First-principles data

Formula, Space group, System, Functional, Remark, Result
YVO4, I41/amd, "-4.5% biaxial strain in the (001) plane, other dimensions held", DFT (r2SCAN), -, "energy relative to the unstrained cell 60.54 meV/atom; mean in-plane stress, positive in tension -18.38 GPa"
Rh2ZnIn, P4/mmm, +2% biaxial strain in the (110) plane, PET-OMat-S (machine-learned potential), -, "energy relative to the unstrained cell 9.807 meV/atom; mean in-plane stress, positive in tension 4.876 GPa"
Co2 Cu1 Ti3, P4/mmm, (001)-plane biaxial strain: +3%, PET-OMat-S (machine-learned potential), -, "energy relative to the unstrained cell 9.313 meV/atom; mean in-plane stress, positive in tension 3.607 GPa"
Al3 In1 P2 Sb2, P3m1, "+1.5% [1-100] uniaxial strain, lateral dimensions fixed", DFT-PBEsol, -, "energy relative to the unstrained cell 1.918 meV/atom; uniaxial stress, positive in tension 1.561 GPa"
Li1 Na1 O4 Si1 Sr1, I-4, (001)-plane biaxial strain: -3%, DFT (r2SCAN), -, "energy relative to the unstrained cell 10.32 meV/atom; mean in-plane stress, positive in tension -4.481 GPa"
Al2 S4 Sr1, I422, (110)-plane biaxial strain: -1.6%, PET-OMat-S (machine-learned potential), -, "energy relative to the unstrained cell 3.492 meV/atom; mean in-plane stress, positive in tension -1.482 GPa"
CuAu-type CuInS₂, -, "+3% equibiaxial strain in (110), other strain components zero", DFT (r2SCAN), -, "energy relative to the unstrained cell 17.41 meV/atom; mean in-plane stress, positive in tension 4.097 GPa"
Mg2 Pb3 S5, R-3m, -1% axial strain in the [1-100] direction, MACE-MPA-0 (machine-learned potential), -, "energy relative to the unstrained cell 0.399 meV/atom; uniaxial stress, positive in tension -0.552 GPa"
MoRuIrO6, P3m1, "+1% biaxial strain in the (0001) plane, other dimensions held", PET-OMat-S (machine-learned potential), -, "energy relative to the unstrained cell 3.619 meV/atom; mean in-plane stress, positive in tension 5.754 GPa"
Al2 As2 In1 P1, P3m1, +2% axial strain in the [0001] direction, PET-MAD-S 1.6 (machine-learned potential), -, "energy relative to the unstrained cell 3.558 meV/atom; uniaxial stress, positive in tension 2.408 GPa"
Ge1 Sb4 Se7, P-3m1, +4.5% shear deformation between [1-100] and [0001], optPBE-vdW, -, energy relative to the unstrained cell 3.529 meV/atom; shear stress 0.935 GPa
As3 B4 Ga1 P1 Sb1, P1, -2.4% axial strain in the [100] direction, SG4, -, "energy relative to the unstrained cell 5.091 meV/atom; uniaxial stress, positive in tension -4.324 GPa"
B2 Ba1 O6 Pb1, R-3, (10-10)-plane biaxial strain: +3%, MACE-MPA-0 (machine-learned potential), -, "energy relative to the unstrained cell 9.599 meV/atom; mean in-plane stress, positive in tension 3.486 GPa"
LiTlZrF6, P312, "+3% biaxial strain in the (0001) plane, other dimensions held", BEEF-vdW, -, "energy relative to the unstrained cell 4.664 meV/atom; mean in-plane stress, positive in tension 1.659 GPa"
Be1 O2, Pa-3, (001)-plane biaxial strain: -1%, r²SCAN+D3(BJ)-ATM, -, "energy relative to the unstrained cell 1.623 meV/atom; mean in-plane stress, positive in tension -4.114 GPa"
As3 Cs2 Mg4 Na2 Sb1, I4mm, "-3.6% equibiaxial strain in (001), other strain components zero", WC, -, "energy relative to the unstrained cell 17.76 meV/atom; mean in-plane stress, positive in tension -2.871 GPa"
Si7 Sn1, Cm, (001)-plane biaxial strain: -0.8%, PET-OMat-S (machine-learned potential), -, "energy relative to the unstrained cell 1.448 meV/atom; mean in-plane stress, positive in tension -1.292 GPa"
Ba4CaTe5, I4/mmm, +0.8% biaxial strain in the (110) plane, rev-vdW-DF2, -, "energy relative to the unstrained cell 1.444 meV/atom; mean in-plane stress, positive in tension 0.683 GPa"
Al6 Si5, R-3c, (0001)-plane biaxial strain: -2.4%, WC, -, "energy relative to the unstrained cell 11.09 meV/atom; mean in-plane stress, positive in tension -3.935 GPa"
C2 N1 Ti3, P-3m1, +0.8% axial strain in the [1-100] direction, SevenNet-l3i5 (machine-learned potential), -, "energy relative to the unstrained cell 0.794 meV/atom; uniaxial stress, positive in tension 3.165 GPa"
Ga1 In1 O4 Zn1, R3m, (11-20)-plane biaxial strain: -3%, DFT-PBEsol, -, "energy relative to the unstrained cell 16.13 meV/atom; mean in-plane stress, positive in tension -6.783 GPa"
15R-SiC, -, -1.6% axial strain in the [11-20] direction, Tersoff (force field), -, "energy relative to the unstrained cell 3.762 meV/atom; uniaxial stress, positive in tension -7.263 GPa"
trirutile-type MgTa₂O₆, -, -1.6% axial strain in the [110] direction, DFT-PBEsol, -, "energy relative to the unstrained cell 3.340 meV/atom; uniaxial stress, positive in tension -5.933 GPa"
WC-type NbN, P-6m2, (10-10)-plane biaxial strain: -2%, PET-OMat-S (machine-learned potential), -, "energy relative to the unstrained cell 20.93 meV/atom; mean in-plane stress, positive in tension -15.53 GPa"
Mg5ZnO6, P4/mmm, "+3% biaxial strain in the (001) plane, other dimensions held", PET-MAD-S 1.6 (machine-learned potential), -, "energy relative to the unstrained cell 18.98 meV/atom; mean in-plane stress, positive in tension 9.901 GPa"
Mg3ZnTe4, P-43m, +1.5% biaxial strain in the (111) plane, MS1, -, "energy relative to the unstrained cell 3.142 meV/atom; mean in-plane stress, positive in tension 1.022 GPa"
Si3 Sn1, Cmcm, (100)-plane biaxial strain: -0.75%, DFT-PBEsol, doubtful, energy relative to the unstrained cell 0.983 meV/atom
Ni1 Pd1 Pt8, P4/m, "+1.6% equibiaxial strain in (001), other strain components zero", HSEsol, doubtful, "energy relative to the unstrained cell 12.61 meV/atom; mean in-plane stress, positive in tension 8.319 GPa"
Ba4PbO5, I4, +3% biaxial strain in the (001) plane, DFT-PBEsol, -, "energy relative to the unstrained cell 14.26 meV/atom; mean in-plane stress, positive in tension 3.578 GPa"
La1 Nb1 O4, I4₁/a, (001)-plane biaxial strain: +0.8%, DFT (r2SCAN), -, "energy relative to the unstrained cell 1.403 meV/atom; mean in-plane stress, positive in tension 1.953 GPa"
cotunnite HfO₂, Pnma, (001)-plane biaxial strain: +2.4%, MS-B86bl, -, "energy relative to the unstrained cell 13.38 meV/atom; mean in-plane stress, positive in tension 8.860 GPa"
Cu3 S2 Ta1 Te2, Cmm2, +3% axial strain in the [010] direction, DFT (r2SCAN), -, "energy relative to the unstrained cell 3.945 meV/atom; uniaxial stress, positive in tension 1.781 GPa"